Simulation summary

Crystal & Case & Method & Remark & Base-10 logarithm of the equilibrium fractional coverage of the intact adsorbate at 400 °C, without reactions \\
\hline
non-crystalline Si3N4 with 4.3 surface NH2 and 4.3 surface NH per square nanometer & MoCl5 adsorbed on a full inhibitor layer of CF3C2H4SH (bound by CF3C2H4SH + NH2* → C3H4SF3* + NH3; 3.4 per nm²), 10 Pa gas pressure, 1.16 nm² cell & transition-state theory on r²SCAN+rVV10 & not checked against measurements; one patch of a glass that a learned potential made; the slab has a lower form; with estimated vibrations & -8.5 \\